BaRh2In (10-10) in R-3m, no. 166, 6.7 Å thin film; r2SCAN; avg. NN distance rNN 2.665 Å; film thickness (nucleus to nucleus) 5.636 Å; minimum nearest-neighbour distance 2.521 Å
zinc-blende GaP in F-43m, Re substituting for Ga, 1 in 16; HSE06 (remark: doubtful: it includes the strain energy of another functional's geometry); substitution energy 2.56 eV
AuGaS2 (11-20) in R-3m, no. 166, 3.6 Å thin film; SevenNet-0 (machine-learned potential); surface energy γ 0.05 J m-2
Ta2CN in P-6m2; r2SCAN+SOC; average DOS within approximately ±0.2 eV of the Fermi level 0.514 states/eV per atom
HfNbSe3Te in Pm, no. 6; PBEsol; average DOS within approximately ±0.4 eV of the Fermi level 0.499 states/eV per atom
SnSiO3 in R-3, no. 148, neutral tin monovacancy, periodic cell with 30 atoms; PBEsol; calculated largest energy gap near the Fermi level 2.661 eV; calculated ε(lowest unoccupied) − ε(highest occupied) 0.000 eV
RbLiSnBr3Cl3 in P1, no. 1; r2SCAN50 (remark: doubtful: it includes the strain energy of another functional's geometry); mixing energy relative to RbLiSnCl6 and RbLiSnBr6 in the P312 structure 0.320 meV per atom
Pd6TeS in Amm2, no. 38; PBEsol; cell volume per atom 16.1 Å³ per atom
Fe2PtNi in I-4m2, no. 119; r2SCAN; average DOS within approximately ±0.2 eV of the Fermi level 0.710 states/eV per atom; mean magnitude of the group velocity on the Fermi surface 3.499 10⁵ m/s; spin polarization near EF -62.70 %; maximum site-projected spin moment 3.058 μ_B
Ti2Pd2In (100) in P4/mbm, no. 127, 3.7 Å thin film; HSE06 (remark: doubtful: it includes the strain energy of another functional's geometry); surface energy γ 1.59 J m-2
CoPt3Cu2 (110) in Pmm2, no. 25, 6.5 Å thin film; r2SCAN; surface energy γ 1.62 J m-2
IrW3O8 in Immm, no. 71; PBEsol; cell volume per atom 11.1 Å³ per atom
ZrPtS3Se in P3m1, no. 156; r2SCAN+rVV10; calculated largest energy gap near the Fermi level 0.529 eV; calculated ε(lowest unoccupied) − ε(highest occupied) 0.529 eV
Al3N2As in P3m1, no. 156; HSE06; average DOS within approximately ±0.4 eV of the Fermi level 0.068 states/eV per atom
SrTiSn3 in P63/mmc; SevenNet-l3i5 (machine-learned potential); cell volume per atom 26.5 Å³ per atom
Ce3YRh4P4 in C2; SOGGA (remark: doubtful: it includes the strain energy of another functional's geometry); enthalpy of formation -1.24 eV per atom
Y2CI2 in R-3m, sheet, 2 layers; rVV10; E_vac − E_CBM 4.71 eV
Au13In3 in P-6m2, Cd substituting for In (site 1 of 2), 1 in 6; r2SCAN; lattice parameter a 5.899 Å; length of lattice vector c 9.632 Å; avg. dopant–NN distance (12 neighbors) 2.947 Å; lattice volume change on a per-atom basis -0.241 %
La7Bi2SbN2 in I4/mmm, no. 139, iron-on-bismuth substitution, on 1 of 4 sublattice sites; r2SCAN; lattice parameter a 5.055 Å; length of lattice vector c 26.52 Å; avg. dopant–NN distance (9 neighbors) 3.410 Å; lattice volume change on a per-atom basis -1.522 %
ScInS2 (11-20) in R-3m, no. 166, 3.7 Å thin film; PBEsol; calculated lowest direct bandgap 1.885 eV
Sc3In3Ga2N8 in Cm, no. 8, neutral gallium monovacancy (5-fold site), periodic cell with 48 atoms; r2SCAN+rVV10 (remark: doubtful: the moment doesn't fit the electron count, so bands are partly filled on this k-mesh); total spin moment ms of the cell 2.551 μ_B; maximum site-projected spin moment 0.286 μ_B
LaY3Te4 in Cmmm, no. 65, neutral nitrogen interstitial defect, 48-atom cell, μi = μi(pure element); HSE06 (remark: doubtful: it includes the strain energy of another functional's geometry); E_f -2.36 eV
Fe2Co8Ni5Pd in Cm, no. 8; PET-OMat-S (machine-learned potential); bulk modulus K 162 GPa
Hf6Sb2As (10-10) in P-62m, no. 189, 6.5 Å thin film; r2SCAN; avg. NN distance rNN 2.779 Å; film thickness (nucleus to nucleus) 4.580 Å; minimum nearest-neighbour distance 2.700 Å
Na2YScSe4 in P2/m, neutral Sc vacancy, 32-atom cell; r2SCAN+D3(BJ) (remark: doubtful: the moment doesn't fit the electron count, so bands are partly filled on this k-mesh); calculated largest energy gap near the Fermi level 1.919 eV; calculated ε(lowest unoccupied) − ε(highest occupied) 0.000 eV
CaRhSb2 in R3m, no. 160; HSE06; average DOS within approximately ±0.2 eV of the Fermi level 0.301 states/eV per atom; mean magnitude of the group velocity on the Fermi surface 6.624 10⁵ m/s
TaFe4Al3 (110) in P4/mmm, no. 123, 6.2 Å thin film; HSE06; magnetization M 1.11 Bohr magnetons per atom
Ag4Cu5 (001) in P-1, no. 2, 17.5 Å thin film; PBEsol; electron work function 4.22 eV
Ag2GeTe3 (110) in Cmc21, no. 36, 19.8 Å thin film; HISS (remark: doubtful: it includes the strain energy of another functional's geometry); surface energy γ 0.22 J m-2
Cu2SnCl6 in R-3, sheet, 1 layer; HSEsol; ionization potential (IP) 7.03 eV
Zn3V2O8 in Cmce, no. 64, bromine-on-oxygen substitution (4-fold site), on 1 of 16 sublattice sites; PBEsol+DMFT; maximum PM-phase persistent d-shell moment 0.995 μ_B; largest instantaneous d-shell magnetic moment 1.637 μ_B
Hf2GaN (11-20) in R-3m, no. 166, 4.8 Å thin film; r2SCAN; electron work function 3.46 eV